Calculated properties

At the PET-MAD-S 1.6 (machine-learned potential) level, SnGe4STe4 (space group #160) (remark: without LO-TO splitting) shows a maximum zone-center phonon frequency (no LO-TO splitting) of 234 cm-1.
At the LDA level, WAs (10-10) (space group #186) (10.5 Å thin film) shows a work function of 4.65 eV.
At the PET-OMat-S (machine-learned potential) level, sodium yttrium sulfide (11-20) (space group #166) (6.0 Å thin film) shows a surface energy per unit area of 0.89 J/m2.
At the GGA-PBE level, a neutral vacancy on the carbon sublattice (next to 6 Ti) in HfTiCN (space group #160) (32 atoms/cell) shows an average DOS within approximately ±0.4 eV of the Fermi level of 0.277 states/eV per atom.
According to LAK, platinum-site palladium in MnP-type platinum silicide (doped with 25% palladium and biaxially strained by -2% in the (001) plane) has an average DOS within approximately ±0.4 eV of the Fermi level of 0.264 states/eV per atom.
According to rigid-ion Morse (force field), GeSiO4 (space group #5) (remark: doubtful) has an atomic volume of 19.1 Å³/atom.
According to r²SCAN, eta-Sn4Au (001) (space group #68) (13.0 Å thin film) (remark: doubtful) has an average DOS within approximately ±0.2 eV of the Fermi level of 0.408 states/eV per atom.
At the GGA-PBEsol level, a nanosheet of WMoS2Te2 (remark: doubtful) shows a valence band maximum below the vacuum level of 5.76 eV.